{"formula": "LuHfMnNi₂", "sg": "Pmmn, No. 59", "case": "superlattice with 2/2 periodicity", "xc": "N12", "remark": "doubtful: it relaxed to a cell whose proportions differ from the given one's by over 8%", "theoretical band gap Eg [eV]": 0.00}